According to DD-r2SCAN, interstitial N next to interstitial O in diamond cubic Si in Fd-3m (net spin 1 μB at charge 0 and 0 μB at charge -1) (remark: one charge is never the lowest (negative U); such values missed their lab check) has a Franck–Condon energy E_FC in final charge state 0, from the ground-state geometry of initial charge state -1 of 0.22 eV, a dimensionless Huang–Rhys coupling constant S for the defect relaxing in charge state 0 from its charge -1 geometry of 11, a ħω_eff, charge state q = 0, along the 0/-1 configuration coordinate of 20 meV, a Franck–Condon energy E_FC in final charge state -1, from the ground-state geometry of initial charge state 0 of 0.18 eV, a dimensionless Huang–Rhys coupling constant S for the defect relaxing in charge state -1 from its charge 0 geometry of 9.0 and a ħω_eff, charge state q = -1, along the 0/-1 configuration coordinate of 19 meV. At the DFT-HSE06 level, a tantalum interstitial defect (Ta(i)) in alpha-aluminum oxide (M_tot = 2 μ_B at q = +1, M_tot = 1 μ_B at q = 0) (remark: such values missed their lab check) shows a Franck–Condon energy E_FC in final charge state +1, from the ground-state geometry of initial charge state 0 of 1.76 eV, a dimensionless Huang–Rhys coupling constant S for the defect relaxing in charge state +1 from its charge 0 geometry of 46, a ħω_eff, charge state q = +1, along the +1/0 configuration coordinate of 32 meV, a Franck–Condon energy E_FC in final charge state 0, from the ground-state geometry of initial charge state +1 of 1.30 eV, a dimensionless Huang–Rhys coupling constant S for the defect relaxing in charge state 0 from its charge +1 geometry of 31 and a ħω_eff, charge state q = 0, along the +1/0 configuration coordinate of 33 meV. At the HISS level, cobalt replacing gallium (Co(Ga)) in beta-gallium(III) oxide (Ga site in a shell of 6 O, mean radius 2.00 Å, charge states 0 and -1 with net moments of 2 μB and 3 μB respectively, the 0 state being metastable) (remark: a lower electronic state was found; such values missed their lab check) shows a Franck–Condon energy E_FC in final charge state 0, from the ground-state geometry of initial charge state -1 of 1.30 eV, a dimensionless Huang–Rhys coupling constant S for the defect relaxing in charge state 0 from its charge -1 geometry of 24, a ħω_eff, charge state q = 0, along the 0/-1 configuration coordinate of 50 meV, a Franck–Condon energy E_FC in final charge state -1, from the ground-state geometry of initial charge state 0 of 1.39 eV, a dimensionless Huang–Rhys coupling constant S for the defect relaxing in charge state -1 from its charge 0 geometry of 28 and a ħω_eff, charge state q = -1, along the 0/-1 configuration coordinate of 45 meV.